{"formula": "FeCoGeSi", "sg": "#4", "xc": "PET-OMat-S (machine-learned potential)", "ΔH_f [eV atom⁻¹]": -0.3}
{"formula": "Re₃P", "sg": "#121", "xc": "GGA-PBE", "remark": "doubtful: it includes the strain energy of another functional's geometry", "ΔH_f [eV atom⁻¹]": 0.0}
{"formula": "Ti₅CoAl₁₀", "sg": "#99", "xc": "GGA-PBEsol", "ΔH_f [eV atom⁻¹]": -0.4}
{"formula": "LaHf2TaO8", "sg": "I-4", "xc": "GGA-PBEsol", "ΔH_f [eV atom⁻¹]": -3.4}
{"formula": "In2AlAsSb2", "sg": "Pm", "xc": "PET-MAD-S 1.6 (machine-learned potential)", "ΔH_f [eV atom⁻¹]": -0.3}
{"formula": "Ca2ZrTiO6", "sg": "Fm-3m", "xc": "SevenNet-l3i5 (machine-learned potential)", "ΔH_f [eV atom⁻¹]": -3.1}
{"formula": "PbGeI₆", "sg": "#149", "xc": "revPBE", "remark": "doubtful: it includes the strain energy of another functional's geometry", "ΔH_f [eV atom⁻¹]": -0.5}
{"formula": "AlGa₃P₃N", "sg": "#160", "xc": "PET-OMAD-S (machine-learned potential)", "ΔH_f [eV atom⁻¹]": -0.4}